Crystal & Symmetry & experiment & Functional & Remark & Computed band gap [eV] \\
\hline
hexagonal NaCaY$_2$F$_9$ & No. 173 & - & DD-RSH-CAM with spin-orbit coupling & - & 14.02 \\
rhombohedral GdNb$_4$C$_5$ & No. 166 & - & r2SCAN & - & 0.00 \\
distorted perovskite SrHfS$_3$ & - & - & r²SCAN+D3 & - & 1.80 \\
HfO2 & P63/mmc & HfO2 (phase not stated): band gap = 5.5 eV (approximate) & HSE06 & - & 6.43 \\
orthorhombic Ca$_3$SiH$_2$ & No. 62 & - & evGW0 & - & 1.32 \\
ZnPtF6 & R-3 & - & HSE06 & - & 4.32 \\
LiNdO2 & Pmmn & - & HSE06 & 4f levels left out & 3.66 \\
monoclinic KAlSe$_2$ & No. 15 & - & HSEsol & - & 3.55 \\
tetragonal TlNbO$_3$ & No. 109 & - & r2SCAN & - & 0.90 \\
Na3Li & Pm-3n & - & r2SCAN & - & 0.00 \\
rhombohedral SrCO$_3$ & No. 160 & - & an optimally tuned hybrid with spin-orbit coupling & - & 8.58 \\
orthorhombic SiC & No. 61 & SiC (phase not stated): band gap = 3.26 eV & HSE06 & - & 3.54 \\
orthorhombic CsInH$_2$ & No. 63 & - & HSE06 & - & 1.37 \\
cubic elpasolite Cs$_2$KYF$_6$ & - & - & GW (G0W0 from r²SCAN) & - & 10.69 \\
Y2MnRhO6 & P21/c & - & PBE & - & 0.11 \\
Na2TeI6 & R-3 & - & r²SCAN+rVV10 & - & 2.15 \\